Computed values

4H-CSi, Cd at the Si position, 4H, hexagonal silicon site, -2 charge state, defect density 1e20 cm⁻³, electron-phonon scattering neglected by PBEsol (partly with r²SCAN force constants) + T-matrix and Boltzmann transport (remark: the same calculation in r2SCAN missed its lab check on dopants that give free carriers; from a small supercell, whose images affect the defect strongly) => avg. phonon-defect scattering rate (ΔM only, f = 2 THz) 0.97 ns⁻¹, avg. phonon-defect scattering rate (ΔM only, f = 3 THz) 7.7 ns⁻¹, avg. phonon-defect scattering rate (ΔM only, f = 4 THz) 56 ns⁻¹, avg. phonon-defect scattering rate (ΔM only, f = 6 THz) 270 ns⁻¹, avg. phonon-defect scattering rate (ΔM only, f = 8 THz) 72 ns⁻¹, avg. phonon-defect scattering rate (ΔM only, f = 12 THz) 61 ns⁻¹